DFT results

Compound  Space group  Functional  Remark  Top optical phonon [cm-1]
Nb3 Te4  P6_3/m  GGA-PBEsol  without LO-TO splitting  247